DFT results

## LaRu4P12 (space group Im-3), r2SCAN structure
LAK + Boltzmann transport with a constant mean free path results
remark: the same calculation in r2SCAN missed its lab check
normal Hall coefficient at 295 K (low field, negative for n-type conduction): 0.146 ×10⁻¹⁰ m³/C

## BaSi2 (space group P6/mmm), r2SCAN-relaxed structure
HSE06 + Boltzmann transport with a constant mean free path results
remark: the same calculation in r2SCAN missed its lab check; the lattice has imaginary phonons at 295 K in one or more functionals; so anisotropic that a polycrystal's value can lie far from the mean
normal Hall coefficient at 295 K (low field along a, negative for n-type conduction): 0.092 ×10⁻¹⁰ m³/C
ordinary Hall coefficient R_0 in the low-field limit (T = 295 K, H ∥ c, negative for electrons): -1.69 ×10⁻¹⁰ m³/C
orientationally averaged weak-field ordinary Hall coefficient at 295 K: -0.501 ×10⁻¹⁰ m³/C

## LuNi4B (space group P6/mmm), r2SCAN structure
PBEsol + Boltzmann transport with a constant relaxation time results
remark: the same calculation in r2SCAN missed its lab check on Hall coefficients for a constant mean free path; a component's sign depends on the scattering that is assumed; so anisotropic that a polycrystal's value can lie far from the mean
normal Hall coefficient at 295 K (low field along a, negative for n-type conduction): 1.55 ×10⁻¹⁰ m³/C
ordinary Hall coefficient R_0 in the low-field limit (T = 295 K, H ∥ c, negative for electrons): 2.78 ×10⁻¹⁰ m³/C
orientationally averaged weak-field ordinary Hall coefficient at 295 K: 1.96 ×10⁻¹⁰ m³/C

## PbNb3S6 (space group P63/mcm), r2SCAN-relaxed structure
PBEsol + Boltzmann transport with a constant relaxation time results
remark: the same calculation in r2SCAN missed its lab check on Hall coefficients for a constant mean free path; so anisotropic that a polycrystal's value can lie far from the mean
normal Hall coefficient at 295 K (low field along a, negative for n-type conduction): 5.83 ×10⁻¹⁰ m³/C
ordinary Hall coefficient R_0 in the low-field limit (T = 295 K, H ∥ c, negative for electrons): 14.7 ×10⁻¹⁰ m³/C
orientationally averaged weak-field ordinary Hall coefficient at 295 K: 8.78 ×10⁻¹⁰ m³/C

## Sr5Sn3 (space group I4/mcm), r2SCAN-relaxed structure
r2SCAN with spin–orbit coupling + Boltzmann transport with a constant relaxation time results
remark: the same calculation in r2SCAN missed its lab check on Hall coefficients for a constant mean free path; the structure isn't fully relaxed; its Fermi surface is small, so slight doping could change this greatly; a component's sign depends on the scattering that is assumed
normal Hall coefficient at 295 K (low field along a, negative for n-type conduction): -518 ×10⁻¹⁰ m³/C
ordinary Hall coefficient R_0 in the low-field limit (T = 295 K, H ∥ c, negative for electrons): -366 ×10⁻¹⁰ m³/C
orientationally averaged weak-field ordinary Hall coefficient at 295 K: -467 ×10⁻¹⁰ m³/C

## LaRhIn (space group P-62m), r2SCAN-relaxed structure
r2SCAN + Boltzmann transport with a constant mean free path results
remark: this method missed its lab check; a component's sign depends on the scattering that is assumed; the bands' parts of the mean Hall coefficient nearly cancel, so unequal scattering could change even its sign
normal Hall coefficient at 295 K (low field along a, negative for n-type conduction): -1.27 ×10⁻¹⁰ m³/C
ordinary Hall coefficient R_0 in the low-field limit (T = 295 K, H ∥ c, negative for electrons): 1.64 ×10⁻¹⁰ m³/C
orientationally averaged weak-field ordinary Hall coefficient at 295 K: -0.298 ×10⁻¹⁰ m³/C

## A15 Mo3Ge (space group Pm-3n), r2SCAN-relaxed structure
r2SCAN + Boltzmann transport with a constant mean free path results
remark: this method missed its lab check; the mean Hall coefficient's sign depends on the scattering that is assumed; the bands' parts of the mean Hall coefficient nearly cancel, so unequal scattering could change even its sign
normal Hall coefficient at 295 K (low field, negative for n-type conduction): -0.500 ×10⁻¹⁰ m³/C

## La2H5 (space group I41/amd), r2SCAN-relaxed structure
HSE06 + Boltzmann transport with a constant relaxation time results
remark: the same calculation in r2SCAN missed its lab check on Hall coefficients for a constant mean free path; the mean Hall coefficient's sign depends on the scattering that is assumed
normal Hall coefficient at 295 K (low field along a, negative for n-type conduction): -1.52 ×10⁻¹⁰ m³/C
ordinary Hall coefficient R_0 in the low-field limit (T = 295 K, H ∥ c, negative for electrons): 27.9 ×10⁻¹⁰ m³/C
orientationally averaged weak-field ordinary Hall coefficient at 295 K: 8.29 ×10⁻¹⁰ m³/C

## Al8Mo3 (space group C2/m), relaxed using the r2SCAN functional, b the shortest axis and c the longest
LAK + Boltzmann transport with a constant relaxation time results
remark: the same calculation in r2SCAN missed its lab check on Hall coefficients for a constant mean free path; its Fermi surface is small, so slight doping could change this greatly; it has a gap, or nearly one, in some functional, so may be no metal; a component's sign depends on the scattering that is assumed
orientationally averaged weak-field ordinary Hall coefficient at 295 K: -877 ×10⁻¹⁰ m³/C

## IrIn3 (space group P42/mnm), r2SCAN structure
PBEsol + Boltzmann transport with a constant relaxation time results
remark: the same calculation in r2SCAN missed its lab check on Hall coefficients for a constant mean free path; the mean Hall coefficient's sign depends on the scattering that is assumed
normal Hall coefficient at 295 K (low field along a, negative for n-type conduction): -0.315 ×10⁻¹⁰ m³/C
ordinary Hall coefficient R_0 in the low-field limit (T = 295 K, H ∥ c, negative for electrons): -22.8 ×10⁻¹⁰ m³/C
orientationally averaged weak-field ordinary Hall coefficient at 295 K: -7.80 ×10⁻¹⁰ m³/C

## CaCdGe (space group P-62m), r2SCAN-relaxed structure
LAK + Boltzmann transport with a constant relaxation time results
remark: the same calculation in r2SCAN missed its lab check on Hall coefficients for a constant mean free path; its Fermi surface is small, so slight doping could change this greatly; a component's sign depends on the scattering that is assumed
normal Hall coefficient at 295 K (low field along a, negative for n-type conduction): 192 ×10⁻¹⁰ m³/C
ordinary Hall coefficient R_0 in the low-field limit (T = 295 K, H ∥ c, negative for electrons): -385 ×10⁻¹⁰ m³/C
orientationally averaged weak-field ordinary Hall coefficient at 295 K: -0.459 ×10⁻¹⁰ m³/C

## B2 AuZn, r2SCAN-relaxed structure
r2SCAN + Boltzmann transport with a constant mean free path results
remark: this method missed its lab check; the lattice has imaginary phonons at 295 K in one or more functionals
normal Hall coefficient at 295 K (low field, negative for n-type conduction): 0.426 ×10⁻¹⁰ m³/C

## Pd5ZnP (space group P4/mmm), r2SCAN structure
LAK + Boltzmann transport with a constant relaxation time results
remark: the same calculation in r2SCAN missed its lab check on Hall coefficients for a constant mean free path
normal Hall coefficient at 295 K (low field along a, negative for n-type conduction): 1.43 ×10⁻¹⁰ m³/C
ordinary Hall coefficient R_0 in the low-field limit (T = 295 K, H ∥ c, negative for electrons): -1.63 ×10⁻¹⁰ m³/C
orientationally averaged weak-field ordinary Hall coefficient at 295 K: 0.412 ×10⁻¹⁰ m³/C

## NaSn5 (space group P-421m), r2SCAN-relaxed structure
HSE06 + Boltzmann transport with a constant relaxation time results
remark: the same calculation in r2SCAN missed its lab check on Hall coefficients for a constant mean free path; so anisotropic that a polycrystal's value can lie far from the mean
normal Hall coefficient at 295 K (low field along a, negative for n-type conduction): -6.41 ×10⁻¹⁰ m³/C
ordinary Hall coefficient R_0 in the low-field limit (T = 295 K, H ∥ c, negative for electrons): 0.185 ×10⁻¹⁰ m³/C
orientationally averaged weak-field ordinary Hall coefficient at 295 K: -4.21 ×10⁻¹⁰ m³/C

## Nb2InC MAX phase, r2SCAN-relaxed structure
PBEsol + Boltzmann transport with a constant relaxation time results
remark: the same calculation in r2SCAN missed its lab check on Hall coefficients for a constant mean free path
normal Hall coefficient at 295 K (low field along a, negative for n-type conduction): -4.27 ×10⁻¹⁰ m³/C
ordinary Hall coefficient R_0 in the low-field limit (T = 295 K, H ∥ c, negative for electrons): -0.289 ×10⁻¹⁰ m³/C
orientationally averaged weak-field ordinary Hall coefficient at 295 K: -2.94 ×10⁻¹⁰ m³/C

## HgCd2 (space group I4/mmm), r2SCAN-relaxed structure
r2SCAN with spin–orbit coupling + Boltzmann transport with a constant mean free path results
remark: the same calculation in r2SCAN missed its lab check; the mean Hall coefficient's sign depends on the scattering that is assumed
normal Hall coefficient at 295 K (low field along a, negative for n-type conduction): 1.25 ×10⁻¹⁰ m³/C
ordinary Hall coefficient R_0 in the low-field limit (T = 295 K, H ∥ c, negative for electrons): -0.089 ×10⁻¹⁰ m³/C
orientationally averaged weak-field ordinary Hall coefficient at 295 K: 0.804 ×10⁻¹⁰ m³/C

## β-Ta2H, a is the shortest and c the longest lattice vector
r2SCAN + Boltzmann transport with electron-phonon scattering results
remark: this method missed its lab check on Hall coefficients for a constant mean free path
normal Hall coefficient at 295 K (low field along a, negative for n-type conduction): 1.73 ×10⁻¹⁰ m³/C
295 K ordinary Hall coeff. (low field, B along b, − for electrons, + for holes): 1.50 ×10⁻¹⁰ m³/C
ordinary Hall coefficient R_0 in the low-field limit (T = 295 K, H ∥ c, negative for electrons): 0.823 ×10⁻¹⁰ m³/C
orientationally averaged weak-field ordinary Hall coefficient at 295 K: 1.35 ×10⁻¹⁰ m³/C
μ_Hall (295 K, e-ph scattering only, from direction-averaged quantities): 12 cm²/Vs

## HfNiGe (space group Pnma), relaxed using the r2SCAN functional, b the shortest axis and c the longest
LAK + Boltzmann transport with a constant relaxation time results
remark: the same calculation in r2SCAN missed its lab check on Hall coefficients for a constant mean free path; so anisotropic that a polycrystal's value can lie far from the mean
normal Hall coefficient at 295 K (low field along a, negative for n-type conduction): -175 ×10⁻¹⁰ m³/C
295 K ordinary Hall coeff. (low field, B along b, − for electrons, + for holes): 39.6 ×10⁻¹⁰ m³/C
ordinary Hall coefficient R_0 in the low-field limit (T = 295 K, H ∥ c, negative for electrons): 108 ×10⁻¹⁰ m³/C
orientationally averaged weak-field ordinary Hall coefficient at 295 K: -9.23 ×10⁻¹⁰ m³/C

## CaRhIn (space group Pnma), relaxed using the r2SCAN functional, b the shortest axis and c the longest
r2SCAN with spin–orbit coupling + Boltzmann transport with a constant relaxation time results
remark: the same calculation in r2SCAN missed its lab check on Hall coefficients for a constant mean free path; a component's sign depends on the scattering that is assumed
normal Hall coefficient at 295 K (low field along a, negative for n-type conduction): 0.239 ×10⁻¹⁰ m³/C
295 K ordinary Hall coeff. (low field, B along b, − for electrons, + for holes): -3.70 ×10⁻¹⁰ m³/C
ordinary Hall coefficient R_0 in the low-field limit (T = 295 K, H ∥ c, negative for electrons): 0.401 ×10⁻¹⁰ m³/C
orientationally averaged weak-field ordinary Hall coefficient at 295 K: -1.02 ×10⁻¹⁰ m³/C

## hexagonal Cu3P, r2SCAN-relaxed structure
HSE06 + Boltzmann transport with a constant mean free path results
remark: the same calculation in r2SCAN missed its lab check; a component's sign depends on the scattering that is assumed
normal Hall coefficient at 295 K (low field along a, negative for n-type conduction): 39.6 ×10⁻¹⁰ m³/C
ordinary Hall coefficient R_0 in the low-field limit (T = 295 K, H ∥ c, negative for electrons): 150 ×10⁻¹⁰ m³/C
orientationally averaged weak-field ordinary Hall coefficient at 295 K: 76.3 ×10⁻¹⁰ m³/C

## RbHg2 (space group Imma), structure optimized with r2SCAN, axes chosen so that c > b > a
LAK + Boltzmann transport with a constant mean free path results
remark: the same calculation in r2SCAN missed its lab check
normal Hall coefficient at 295 K (low field along a, negative for n-type conduction): -2.77 ×10⁻¹⁰ m³/C
295 K ordinary Hall coeff. (low field, B along b, − for electrons, + for holes): -6.64 ×10⁻¹⁰ m³/C
ordinary Hall coefficient R_0 in the low-field limit (T = 295 K, H ∥ c, negative for electrons): -2.68 ×10⁻¹⁰ m³/C
orientationally averaged weak-field ordinary Hall coefficient at 295 K: -4.03 ×10⁻¹⁰ m³/C

## ScCu4Sn (space group F-43m), r2SCAN-relaxed structure
r2SCAN + Boltzmann transport with a constant relaxation time results
remark: this method missed its lab check on Hall coefficients for a constant mean free path; the lattice has imaginary phonons at 295 K in one or more functionals
normal Hall coefficient at 295 K (low field, negative for n-type conduction): -3.53 ×10⁻¹⁰ m³/C

## HfCuGe2 (space group P4/nmm), r2SCAN-relaxed structure
r2SCAN + Boltzmann transport with a constant mean free path results
remark: this method missed its lab check
normal Hall coefficient at 295 K (low field along a, negative for n-type conduction): 5.64 ×10⁻¹⁰ m³/C
ordinary Hall coefficient R_0 in the low-field limit (T = 295 K, H ∥ c, negative for electrons): 2.13 ×10⁻¹⁰ m³/C
orientationally averaged weak-field ordinary Hall coefficient at 295 K: 4.47 ×10⁻¹⁰ m³/C

## Ta3Al2C (space group P4132), r2SCAN structure
HSE06 + Boltzmann transport with a constant mean free path results
remark: the same calculation in r2SCAN missed its lab check
normal Hall coefficient at 295 K (low field, negative for n-type conduction): -16.6 ×10⁻¹⁰ m³/C

## LuZnSn2 (space group P4/nmm), r2SCAN-relaxed structure
r2SCAN + Boltzmann transport with a constant relaxation time results
remark: this method missed its lab check on Hall coefficients for a constant mean free path
normal Hall coefficient at 295 K (low field along a, negative for n-type conduction): 0.434 ×10⁻¹⁰ m³/C
ordinary Hall coefficient R_0 in the low-field limit (T = 295 K, H ∥ c, negative for electrons): 0.717 ×10⁻¹⁰ m³/C
orientationally averaged weak-field ordinary Hall coefficient at 295 K: 0.528 ×10⁻¹⁰ m³/C

## YAl (space group Pm-3m), r2SCAN structure
PBEsol + Boltzmann transport with a constant relaxation time results
remark: the same calculation in r2SCAN missed its lab check on Hall coefficients for a constant mean free path
normal Hall coefficient at 295 K (low field, negative for n-type conduction): -8.46 ×10⁻¹⁰ m³/C

## Mg2Pb (space group Pnma), relaxed using the r2SCAN functional, b the shortest axis and c the longest
r2SCAN with spin–orbit coupling + Boltzmann transport with a constant relaxation time results
remark: the same calculation in r2SCAN missed its lab check on Hall coefficients for a constant mean free path; a component's sign depends on the scattering that is assumed
normal Hall coefficient at 295 K (low field along a, negative for n-type conduction): -7.35 ×10⁻¹⁰ m³/C
295 K ordinary Hall coeff. (low field, B along b, − for electrons, + for holes): -21.8 ×10⁻¹⁰ m³/C
ordinary Hall coefficient R_0 in the low-field limit (T = 295 K, H ∥ c, negative for electrons): -11.7 ×10⁻¹⁰ m³/C
orientationally averaged weak-field ordinary Hall coefficient at 295 K: -13.6 ×10⁻¹⁰ m³/C

## simple cubic Sb, r2SCAN-relaxed structure
HSE06 + Boltzmann transport with a constant relaxation time results
remark: the same calculation in r2SCAN missed its lab check on Hall coefficients for a constant mean free path; without dispersion, so weakly bound layers or chains may lie too far apart; the lattice has imaginary phonons at 295 K in one or more functionals
normal Hall coefficient at 295 K (low field, negative for n-type conduction): 0.248 ×10⁻¹⁰ m³/C

## PdH (space group Fm-3m), r2SCAN-relaxed structure
PBEsol + Boltzmann transport with a constant mean free path results
remark: the same calculation in r2SCAN missed its lab check; the lattice has imaginary phonons at 295 K in one or more functionals
normal Hall coefficient at 295 K (low field, negative for n-type conduction): -0.270 ×10⁻¹⁰ m³/C

## Sr (space group Im-3m)
PBEsol + Boltzmann transport with electron-phonon scattering results
remark: the same calculation in r2SCAN missed its lab check on Hall coefficients for a constant mean free path
normal Hall coefficient at 295 K (low field, negative for n-type conduction): 25.8 ×10⁻¹⁰ m³/C
phonon-limited Hall mobility μ_H at 295 K: 130 cm²/Vs

## IrBi2 (space group P21/c), relaxed using the r2SCAN functional, b the shortest axis and c the longest
PBEsol + Boltzmann transport with a constant relaxation time results
remark: the same calculation in r2SCAN missed its lab check on Hall coefficients for a constant mean free path; without dispersion, so weakly bound layers or chains may lie too far apart; so anisotropic that a polycrystal's value can lie far from the mean
orientationally averaged weak-field ordinary Hall coefficient at 295 K: 14.5 ×10⁻¹⁰ m³/C

## Ba2Cd3Bi4 (space group Cmce), after r2SCAN structural relaxation, unit cell with a < c < b
LAK + Boltzmann transport with a constant relaxation time results
remark: the same calculation in r2SCAN missed its lab check on Hall coefficients for a constant mean free path; without dispersion, so weakly bound layers or chains may lie too far apart; the mean Hall coefficient's sign depends on the scattering that is assumed; may not be converged; so anisotropic that a polycrystal's value can lie far from the mean
normal Hall coefficient at 295 K (low field along a, negative for n-type conduction): -22.9 ×10⁻¹⁰ m³/C
295 K ordinary Hall coeff. (low field, B along b, − for electrons, + for holes): -0.846 ×10⁻¹⁰ m³/C
ordinary Hall coefficient R_0 in the low-field limit (T = 295 K, H ∥ c, negative for electrons): -5.48 ×10⁻¹⁰ m³/C
orientationally averaged weak-field ordinary Hall coefficient at 295 K: -9.74 ×10⁻¹⁰ m³/C